With r²SCAN, we obtain for V16CSe15 (Fmm2) a density of 5.89 g/cm³ and a cohesive energy of 4.71 eV/atom.